Computed values

At the the study of a defect in HSE06 (with r2SCAN+rVV10's lattice and size correction) level, H at an interstitial site (H(i)) in sodium indium molybdenum oxide NaInMo2O8 [#82] shows a HSE06 ΔE_form(H_i, q = +1) at the top of the valence band with the chemical potential taken from H2 gas of -2.28 eV. According to r2SCAN, O7 P2 Ti1 [#14] has a total magnetic moment per atom of 0.00 μB per atom.